First-principles data

DFT (r2SCAN) gives a neutral W vacancy (V_W) in a sheet of SSeW (36-atom cell) (remark: doubtful) an E_vac − E_CBM of 4.8 eV.
revTPSS predicts that the (001) surface of Ba2ZnO3 (C2/c) (12.4 Å film) has an ionization energy of 4.1 eV.
WC predicts that K3RbPd6Te8 (C2) has an orientationally averaged effective hole mass (harmonic average) of 0.720 m₀.
PBE+D3(BJ) predicts that substitutional S on the Se site (S_Se) (3-fold site) in laitakarite (Bi4Se3) (1 in 12) has a ΔE_sub of 0.0 eV.
vdW-DF-C09 predicts that substitutional Sb on the Te site (Sb_Te) (next to 3 Mo) in titanium molybdenum telluride (TiMoTe4) (#187) (25% Sb) has a D(E) averaged from about 0.4 eV below to about 0.4 eV above EF of 0.800 states/eV per atom.
DFT-PBE predicts that a (001)-oriented film of magnesium monoxide (MgO) (about 8 Å thick) has an ionization energy of 5.2 eV.
DFT (r2SCAN) gives alpha-GaPO4 (P3121) a formation energy per atom of -2.3 eV per atom. Experimentally, it has a formation enthalpy of -1413 kJ/mol, or -2.441 eV/atom (trigonal).
vdW-DF-cx gives a (11-20) slab of Ru-Co-Ni compound RuCoNi (#156) (6.4 Å film) (remark: doubtful: it includes the strain energy of another functional's geometry) a surface formation energy of 3.2 J/m^2.
AM05 predicts that Ge3PbSi2 (#44) has a D(E) averaged from about 0.2 eV below to about 0.2 eV above EF of 0.063 states/eV per atom.
DFT (r2SCAN) predicts that a neutral interstitial O atom (O_i) in C2NbSi (#186) (32-atom cell) has a largest displacement magnitude among host-lattice atoms of 0.103 Å.
r2SCAN+rVV10 predicts that molybdenum (Mo) (#229) has a D(E) averaged from about 0.4 eV below to about 0.4 eV above EF of 0.587 states/eV per atom.
DFT-PBE gives the (0001) surface of beta-Ge3N4 (P63/m) (6.2 Å film) a mean nearest-neighbour distance of 1.811 Å, a separation of the film's two opposite outermost atomic planes of 5.328 Å and a minimum interatomic distance of 1.761 Å.
DFT (r2SCAN) predicts that substitutional C on the N site (C_N) in FN2RbW (#123) (25% C) has an a of 3.998 Å, a cell length c of 4.408 Å, a ⟨dNN⟩ (dopant site, 2-fold coordination) of 2.085 Å and a relative variation of the volume per atom of 2.579 %.
DFT (r2SCAN) gives substitutional Si on the Al site (Si_Al) (next to 1 As and 3 Sb) in Al2AsGa2PSb2 (#6) (25% Si) a calculated maximum gap around the Fermi energy of 0.320 eV and a calculated HOMO-LUMO gap of 0.000 eV.
PET-MAD-S 1.6 (machine-learned potential) gives AsIZn2(11-20) surface (#156) (6.2 Å film) a surface formation energy of 0.3 J/m^2.
DFT-PBEsol predicts that GeN2OSi (#8) has an a of 5.649 Å, a b-axis lattice constant of 9.142 Å, a cell length c of 5.007 Å, a density of 3.718 g/cm^3, a mean nearest-neighbour distance of 1.721 Å and a ∠(a, c) of the conventional cell of 90.51 deg.